Simulation summary

r²SCAN ΔSCF on r²SCAN+rVV10 geometries run on hydroxylated monoclinic HfO2(-111), with 2.3 terminal OH, 2.3 bridging OH and 2.3 H2O per nm², surface O atom (bonded to 3 Hf, and to Zn of the adsorbate; 1.9 Å below the adsorbate-free surface's top heavy atom) beside the adsorbed product of the step O-H* + ZnEt2 → O-ZnEt* + C2H6, coverage 0.76 per nm² (remark: its lab check passed, but had no case like this; the product may have lower forms) finished: E_B(O 1s) (adsorbate-free surface E_vac = 0, calibrated to one experimental line) = 534.51 eV, O 1s core-level shift with respect to the substrate line = -0.23 eV, O 1s BE shift from the substrate line (initial-state part only) = -0.24 eV, final-state contribution to the O 1s core-level shift relative to the substrate peak = 0.01 eV
HSE06 ΔSCF on r²SCAN+rVV10 geometries run on α-cristobalite SiO2(101) (Si-H density 4.9 nm⁻²), surface O atom (bonded to Si, and to O of the adsorbate; 1.3 Å below the adsorbate-free surface's top heavy atom) beside adsorbed atomic O, coverage 0.61 per nm² (remark: its lab check passed, but had no case like this; at best metastable, as a reacted form is lower; a bond of the surface opens; less sure, as electrons probably drifted into a level that the hole pulls down) finished: E_B(O 1s) (adsorbate-free surface E_vac = 0, calibrated to one experimental line) = 538.88 eV, O 1s core-level shift with respect to the substrate line = 1.24 eV